| Crystal | Functional | Remark | Result |
|---|---|---|---|
| amorphous Si0.7Tm0.3O1.85 on GaN | r2SCAN with hybrid band edges | a learned potential made the glass; 4f levels left out | valence band offset (VBO, hole barrier) 1.577 eV |
| VPt/Ge(111) interface | r2SCAN with HSE06 band edges | this method failed its lab check | φ_Bn 0.61 eV; φ_Bp 0.04 eV |
| cubic SrS(100)/orthorhombic PdSe₂(001) | r2SCAN+rVV10 | - | ideal work of separation (W_sep) 0.43 J m-2; shortest interatomic distance across the interface 3.25 angstrom; interface dipole -0.43 eV |
| cubic NiMnSb(111)/rhombohedral MoS₂(0001) | r2SCAN+rVV10 | this method failed a lab check: work of separation | ideal work of separation (W_sep) 1.08 J m-2 |
| hexagonal Zr(0001)/cation-ordered rock-salt Li₃NbO₄(110) | r2SCAN+rVV10 | - | shortest interatomic distance across the interface 2.16 angstrom; interface dipole 2.03 eV |
| orthorhombic LaScO₃(100)/cubic NiAl(110) | r2SCAN+rVV10 | this method missed its lab check | cross-plane DC dielectric constant of the film 27.8 |
| tetragonal BaO₂(001)/zinc-blende ZnTe(100) stack | r2SCAN+rVV10 with HSE06 band edges | - | valence band offset (film relative to the substrate) -2.14 eV; conduction band offset (film relative to the substrate) -0.32 eV |
| Ta₂C(0001)–TiAl(101) interface | r2SCAN+rVV10 | - | separation work 4.52 J m-2; adhesion work (no more than twice the surface energy of the metal) 4.09 J m-2; Young–Dupré contact angle 0 degrees; interface spacing 2.39 angstrom |
| ScRe₂/ZnO(101̄0) interface | r2SCAN | - | interfacial energy per unit area (γ_int) -1.50 J m-2 |
| tetragonal MgSiAs₂(101)/orthorhombic Ba₂PdF₆(100) | r2SCAN+rVV10 | - | ideal work of separation (W_sep) 1.21 J m-2; shortest interatomic distance across the interface 1.70 angstrom; interface dipole 0.41 eV |
| trigonal Ti₂O(101̄0)/2H-AgAlO₂(101̄0) | r2SCAN+rVV10 | this method failed a lab check: work of separation | ideal work of separation (W_sep) 3.16 J m-2 |
| Al₂SiO₅(101)–Rh(111) interface | r2SCAN+rVV10 | - | interface spacing 1.90 angstrom |